First-principles data

BiSb₃SeTe₅, V_Sb⁰ (site 3 of 3) in a sheet, supercell size: 20 atoms, reference: pure elements by PET-OMAD-S+D3(BJ) (machine-learned potential) => formation energy 1.31 eV
PdNi₂Ag₃In₉ intermetallic (space group P3m1) by DFT-r2SCAN => density of states within about 0.4 eV of the Fermi energy 0.289 states/eV per atom
InCdPSe (space group R3m) by EV93 => mh* (harmonic average over directions) 0.226 m_e
Zr₅NO₂ (space group C2/c) by DFT-r2SCAN => mean atomic volume 15.0 Å³ per atom
L12 YPd3 (space group Pm-3m), (111) surface, 4.7 Å film by MEAM (force field) => surface energy σ 2.44 J m-2
rubidium lithium bromide RbLiBr₂ (space group Immm), (100) facet, d_slab = 10.7 Å by DFT-HSE06 => surface energy σ 0.21 J m-2
MgScPtAu (space group F-43m), (110) surface, 6.9 Å film by DFT-r2SCAN => surface energy σ 1.18 J m-2
InAl2Sb3 (space group Pm), neutral In vacancy (site 2 of 2), 24-atom cell by r2SCAN-L => calculated largest gap near EF 0.856 eV, calculated HOMO-LUMO gap 0.000 eV
Sc₄RhPd₂Ga intermetallic (space group R3̄m), (101̄0) facet, d_slab = 4.0 Å by r2SCAN+SOC => density of states within about 0.2 eV of the Fermi energy 0.671 states/eV per atom
sodium gold cobalt oxide Na₂AuCoO₄ (space group Amm2), (010) facet, d_slab = 7.2 Å by DFT-r2SCAN (remark: not the ground state) => maximum site-projected spin moment 1.627 μ_B
HfNb2Si2C5 (space group Cm), Y substituting for Nb (site 1 of 2), 1 in 6 by SCAN+rVV10 => density of states within about 0.4 eV of the Fermi energy 0.311 states/eV per atom
stibnite Sb2S3 (space group Pnma), Ca substituting for Sb (3-fold site), 1 in 16 by PET-OMAD-S+D3(BJ) (machine-learned potential) => ΔE_sub -3.61 eV
Cd₄BeSe₂S₃ (space group C2) by PET-OMAD-S+D3(BJ) (machine-learned potential) => bulk modulus B0 66 GPa
Sr₃Au₄Al₂ intermetallic (space group C2/m), Pt_Au (3-fold site), 1-in-12 replacement by optB88-vdW => density of states within about 0.4 eV of the Fermi energy 0.548 states/eV per atom
PbC₂N₂S₂ (space group C2/c), Nᵢ⁰, simulation box of 28 atoms by DFT-PBEsol => net magnetic moment of the simulation cell (spin only) 1 μ_B, maximum site-projected spin moment 0.182 μ_B
barium osmium cobalt oxide BaOsCoO₆ (space group P312) by MACE-MPA-0 (machine-learned potential) => mean atomic volume 14.7 Å³ per atom
manganese gallium germanide Mn₆GaGe (space group P6̄m2), Fe_Mn (site 2 of 2), 1-in-18 replacement by DFT-HSE06 => density of states within about 0.4 eV of the Fermi energy 0.395 states/eV per atom, spin polarization P close to the Fermi level -29.70 %, net magnetic moment of the simulation cell (spin only) 59.22 μ_B, maximum site-projected spin moment 3.489 μ_B
Ca2LaSe3 (space group P-3m1) by SOGGA => density of states within about 0.4 eV of the Fermi energy 0.300 states/eV per atom
SnSi₇C₈ (space group Fmm2) by HLE16 => calculated largest gap near EF 2.014 eV, calculated HOMO-LUMO gap 2.014 eV
Zn₃MgSTe₃ (space group Amm2), V_Mg⁰, simulation box of 32 atoms by DFT-r2SCAN (remark: doubtful: the moment doesn't fit the electron count, so bands are partly filled on this k-mesh) => calculated largest gap near EF 0.608 eV, calculated HOMO-LUMO gap 0.000 eV
SrAg₂Zn intermetallic (space group R3̄m) by DFT-PBEsol => density of states within about 0.4 eV of the Fermi energy 0.416 states/eV per atom
nickel bismuth telluride NiBiTe (space group P3m1), (112̄0) facet, d_slab = 16.0 Å by SG4 (remark: doubtful: it includes the strain energy of another functional's geometry) => surface energy σ 0.79 J m-2
Sr₂Mg₆Sn₃ intermetallic (space group P6̄2m), (101̄0) facet, d_slab = 22.4 Å by vdW-DF2 (remark: doubtful: it includes the strain energy of another functional's geometry) => surface energy σ 0.56 J m-2
Pt₃AuZn₂ intermetallic (space group P4/mmm), (110) facet, d_slab = 10.1 Å by r2SCAN+SOC (remark: doubtful) => density of states within about 0.2 eV of the Fermi energy 0.322 states/eV per atom